transition-state theory on r2SCAN+rVV10 predicts that the reaction O-SiH2(NHtBu)* + O3 → O-SiH(NHtBu)(OOOH)* (oxidant's insertion; following O-H* + SiH2(NHtBu)2 → O-SiH2(NHtBu)* + tBuNH2; the grafted Si is bonded to one O of the surface) on α-cristobalite SiO2(101) surface with a single-silanol density of 4.9 nm⁻² (1.63 nm² simulation cell) (remark: not checked against measurements; one determinant describes ozone poorly) has a decadic logarithm of the rate per available site in 1/s, from the gas phase over the barrier, at 1 Torr and 100 °C of 4.6, a decadic logarithm of the rate per available site in 1/s, from the gas phase over the barrier, at 1 Torr and 200 °C of 4.0, a decadic logarithm of the rate per available site in 1/s, from the gas phase over the barrier, at 1 Torr and 300 °C of 3.7, a decadic logarithm of the rate per available site in 1/s, from the gas phase over the barrier, at 1 Torr and 400 °C of 3.5, a log10 k (s⁻¹) for barrier crossing from the adsorbed state, 100 °C of 11.0 and a log10 k (s⁻¹) for barrier crossing from the adsorbed state, 200 °C of 11.2.